Q: What does WC give for Ca$_{2}$SSe [R$\bar{3}$m] (under biaxial strain of +0.75% in the (0001) plane)?
A: The volume per atom is 24.1 Å³ per atom.